Computed values

Within G0W0@ωB97X-D3(BJ)//ωB97X-D3(BJ), gaseous MnCp(CO)(PF3) (name: carbonyl(cyclopentadienyl)(trifluorophosphine)manganese) (remark: not checked against measurements; a ground state's spin is unsure) is found to have an electron binding energy of occupied level 13, numbered downward from the highest with degenerate levels taken together of 14.2 eV, an electron binding energy of occupied level 14, numbered downward from the highest with degenerate levels taken together of 15.3 eV, an electron binding energy of occupied level 15, numbered downward from the highest with degenerate levels taken together of 15.5 eV, an electron binding energy of occupied level 16, numbered downward from the highest with degenerate levels taken together of 15.6 eV, an electron binding energy of occupied level 17, numbered downward from the highest with degenerate levels taken together of 15.8 eV and an electron binding energy of occupied level 18, numbered downward from the highest with degenerate levels taken together of 17.0 eV. gaseous SeMe(OSiMe3) (name: methyl(trimethylsiloxo)selenium) was studied in G0W0@ωB97X-D3(BJ)//ωB97X-D3(BJ) (remark: not checked against measurements), where its electron binding energy of occupied level 13, numbered downward from the highest with degenerate levels taken together equals 20.4 eV, its electron binding energy of occupied level 14, numbered downward from the highest with degenerate levels taken together equals 22.1 eV, its electron binding energy of occupied level 15, numbered downward from the highest with degenerate levels taken together equals 22.9 eV, its electron binding energy of occupied level 16, numbered downward from the highest with degenerate levels taken together equals 23.9 eV and its electron binding energy of occupied level 17, numbered downward from the highest with degenerate levels taken together equals 30.1 eV. Within G0W0@ωB97X-D3(BJ)//ωB97X-D3(BJ), gaseous PH2(NiPr2) (name: (diisopropylamino)phosphine) is found to have an electron binding energy of occupied level 13, numbered downward from the highest with degenerate levels taken together of 16.5 eV, an electron binding energy of occupied level 14, numbered downward from the highest with degenerate levels taken together of 17.7 eV and an electron binding energy of occupied level 15, numbered downward from the highest with degenerate levels taken together of 19.9 eV. Within G0W0@ωB97X-D3(BJ)//ωB97X-D3(BJ), gaseous SiMe2Et (name: ethyldimethylsilicon) (remark: not checked against measurements) is found to have an electron binding energy of occupied level 13, numbered downward from the highest with degenerate levels taken together of 22.1 eV, an electron binding energy of occupied level 14, numbered downward from the highest with degenerate levels taken together of 22.6 eV and an electron binding energy of occupied level 15, numbered downward from the highest with degenerate levels taken together of 24.1 eV. gaseous GeMe2(iPr) (name: isopropyldimethylgermanium) was studied in G0W0@ωB97X-D3(BJ)//ωB97X-D3(BJ) (remark: not checked against measurements), where its electron binding energy of occupied level 13, numbered downward from the highest with degenerate levels taken together equals 16.0 eV, its electron binding energy of occupied level 14, numbered downward from the highest with degenerate levels taken together equals 16.3 eV, its electron binding energy of occupied level 15, numbered downward from the highest with degenerate levels taken together equals 19.2 eV, its electron binding energy of occupied level 16, numbered downward from the highest with degenerate levels taken together equals 22.1 eV, its electron binding energy of occupied level 17, numbered downward from the highest with degenerate levels taken together equals 22.5 eV and its electron binding energy of occupied level 18, numbered downward from the highest with degenerate levels taken together equals 24.7 eV. gaseous Rh(MeCp)(CO) (name: carbonyl(methylcyclopentadienyl)rhodium) was studied in G0W0@ωB97X-D3(BJ)//ωB97X-D3(BJ) (remark: not checked against measurements; a ground state's spin is unsure), where its electron binding energy of occupied level 13, numbered downward from the highest with degenerate levels taken together equals 14.9 eV, its electron binding energy of occupied level 14, numbered downward from the highest with degenerate levels taken together equals 15.2 eV, its electron binding energy of occupied level 15, numbered downward from the highest with degenerate levels taken together equals 17.0 eV, its electron binding energy of occupied level 16, numbered downward from the highest with degenerate levels taken together equals 18.1 eV, its electron binding energy of occupied level 17, numbered downward from the highest with degenerate levels taken together equals 18.2 eV and its electron binding energy of occupied level 18, numbered downward from the highest with degenerate levels taken together equals 21.5 eV. gaseous Zr(OiPr) (name: isopropoxozirconium) was studied in G0W0@ωB97X-D3(BJ)//ωB97X-D3(BJ) (remark: not checked against measurements), where its electron binding energy of occupied level 13, numbered downward from the highest with degenerate levels taken together equals 24.7 eV, its electron binding energy of occupied level 14, numbered downward from the highest with degenerate levels taken together equals 30.2 eV, its electron binding energy of occupied level 15, numbered downward from the highest with degenerate levels taken together equals 36.4 eV and its electron binding energy of occupied level 16, numbered downward from the highest with degenerate levels taken together equals 37.7 eV. gaseous BiPh2 (name: diphenylbismuth) was studied in G0W0@ωB97X-D3(BJ)//ωB97X-D3(BJ) (remark: not checked against measurements), where its electron binding energy of occupied level 13, numbered downward from the highest with degenerate levels taken together equals 14.8 eV, its electron binding energy of occupied level 14, numbered downward from the highest with degenerate levels taken together equals 15.2 eV, its electron binding energy of occupied level 15, numbered downward from the highest with degenerate levels taken together equals 16.6 eV, its electron binding energy of occupied level 16, numbered downward from the highest with degenerate levels taken together equals 16.9 eV, its electron binding energy of occupied level 17, numbered downward from the highest with degenerate levels taken together equals 17.8 eV and its electron binding energy of occupied level 18, numbered downward from the highest with degenerate levels taken together equals 18.1 eV. Within G0W0@ωB97X-D3(BJ)//ωB97X-D3(BJ), gaseous Rh(O2CH)2 (name: bis(formato)rhodium) (remark: not checked against measurements) is found to have an electron binding energy of occupied level 13, numbered downward from the highest with degenerate levels taken together of 16.1 eV, an electron binding energy of occupied level 14, numbered downward from the highest with degenerate levels taken together of 16.5 eV, an electron binding energy of occupied level 15, numbered downward from the highest with degenerate levels taken together of 16.9 eV, an electron binding energy of occupied level 16, numbered downward from the highest with degenerate levels taken together of 17.5 eV, an electron binding energy of occupied level 17, numbered downward from the highest with degenerate levels taken together of 20.7 eV and an electron binding energy of occupied level 18, numbered downward from the highest with degenerate levels taken together of 20.9 eV. Within G0W0@ωB97X-D3(BJ)//ωB97X-D3(BJ), gaseous Ta(NMe2)4 (name: tetrakis(dimethylamido)tantalum) (remark: not checked against measurements) is found to have an electron binding energy of occupied level 13, numbered downward from the highest with degenerate levels taken together of 15.3 eV, an electron binding energy of occupied level 14, numbered downward from the highest with degenerate levels taken together of 15.9 eV, an electron binding energy of occupied level 15, numbered downward from the highest with degenerate levels taken together of 19.6 eV, an electron binding energy of occupied level 16, numbered downward from the highest with degenerate levels taken together of 22.5 eV and an electron binding energy of occupied level 17, numbered downward from the highest with degenerate levels taken together of 26.8 eV. gaseous TaCl3(OiPr)2 (name: trichlorodiisopropoxotantalum) was studied in G0W0@ωB97X-D3(BJ)//ωB97X-D3(BJ) (remark: not checked against measurements), where its electron binding energy of occupied level 13, numbered downward from the highest with degenerate levels taken together equals 13.6 eV, its electron binding energy of occupied level 14, numbered downward from the highest with degenerate levels taken together equals 13.9 eV, its electron binding energy of occupied level 15, numbered downward from the highest with degenerate levels taken together equals 14.0 eV, its electron binding energy of occupied level 16, numbered downward from the highest with degenerate levels taken together equals 14.3 eV, its electron binding energy of occupied level 17, numbered downward from the highest with degenerate levels taken together equals 14.3 eV and its electron binding energy of occupied level 18, numbered downward from the highest with degenerate levels taken together equals 15.5 eV.